We ran a mean-field microkinetic model on r²SCAN+rVV10//rev-vdW-DF2 (worse than guessing on published processes) on thermal ALD of Mo on Mo(110) from MoCp(CO)2(NO), then (CH3)3CNH2 (doses: 10 Pa for 2 s then 100 Pa for 10 s, with 5 s purges) (remark: this model missed its lab check; the model has no sink for the precursor's carbon, so any that stays limits growth; no growth of Mo, with solid C favoured; that may be false, as this functional puts deposition too far uphill) and found that its net number of Mo atoms deposited per unit area per cycle at 100 °C is 0.00 atoms/nm², its net number of Mo atoms deposited per unit area per cycle at 200 °C is 0.00 atoms/nm², its net number of Mo atoms deposited per unit area per cycle at 300 °C is 0.00 atoms/nm² and its net number of Mo atoms deposited per unit area per cycle at 400 °C is 0.00 atoms/nm².
We ran a mean-field microkinetic model on r²SCAN+rVV10//rev-vdW-DF2 (worse than guessing on published processes) on the thermal ALD cycle MoCl$_5$ → purge → SiH$_3$CH$_3$ → purge for MoSi$_2$ on Si-terminated MoSi$_2$(112) of the tetragonal phase (doses: 10 Pa for 2 s then 100 Pa for 10 s, with 5 s purges) (remark: this model missed its lab check; some by-products' volatility is assumed; saturation is unsure, as dense layers rebuild the surface; etching, with solid C favoured; that may be false, as this functional puts deposition too far uphill; the amount may depend on the film's assumed reach) and found that its net number of Mo atoms deposited per unit area per cycle at 400 °C is -5.0 atoms/nm² and its net number of Si atoms deposited per unit area per cycle at 400 °C is -10 atoms/nm².